| Formula | Symmetry | System | Functional | Result |
|---|---|---|---|---|
| FePd4 | I4/m | ↑↑ spin arrangement | PBEsol | lattice constant a 6.064 Å; lattice constant c 3.838 Å; density 11.33 g/cm³; mean distance to the nearest neighbour 2.694 Å |
| Pd5Ag2As | I4/mmm | ε_biax = -2.25% in the (110) plane | r2SCAN | lattice constant a 4.255 Å; lattice constant c 13.80 Å; density 10.96 g/cm³; mean distance to the nearest neighbour 2.693 Å; shortest distance from As to its first shell of neighbours 2.654 Å; longest distance from As to its first shell of neighbours 3.104 Å |
| Ru3Ir | P3m1 | - | PBEsol | lattice constant a 2.700 Å; lattice constant c 25.66 Å; density 15.23 g/cm³; mean distance to the nearest neighbour 2.631 Å |
| SnGe | C2/m | ε_biax = +0.8% in the (001) plane | r2SCAN | lattice constant a 14.42 Å; lattice constant b 4.369 Å; lattice constant c 7.485 Å; density 5.475 g/cm³; mean distance to the nearest neighbour 2.571 Å; shortest distance from Sn to its first shell of neighbours 2.663 Å |